{"formula": "CaSb4", "sg": "No. 14", "xc": "r²SCAN", "G_H [GPa]": 12.56, "E_VRH [GPa]": 33.09, "VRH Poisson's ratio": 0.317, "v_L (polycrystal) [km/s]": 3.132, "transverse elastic wave velocity in the polycrystal [km/s]": 1.621}